SiH2I adsorbed on Si-terminated MnP-type RhSi(011) (axes b < a < c) precovered with 8.8 Cl per nm², 1.58 nm² cell; rev-vdW-DF2; d_min(Si–Rh), adsorbate Si to surface Rh: 2.32 Å; d_min(H–Rh), adsorbate H to surface Rh: 1.71 Å; d_min(I–Rh), adsorbate I to surface Rh: 2.69 Å; longest Si–H bond in the adsorbed species: 1.74 Å; Si-I bond length of the adsorbed species: 2.76 Å